First-principles data

layered hexagonal (held flat) Al0.75Sc0.25N with P on 8.33% of the anion sites (stress-free, one quasi-random Al36Sc12P4N44 cell) was studied in r2SCAN+rVV10, where its CN_eff(P) equals 4.7 and its average bond length of P equals 2.335 angstrom.